Calculated properties

Q: What does DFT (LDA) give for ordered SnSe0.5Te0.5 (space group Pmmn, No. 59)?
A: The atomic volume is 28.7 A^3/atom.

Q: What does DFT-r2SCAN give for Rb2InBiI6 (space group R3, No. 146)?
A: The lowest zone-center optical phonon frequency (negative if imaginary) is 23.76 1/cm.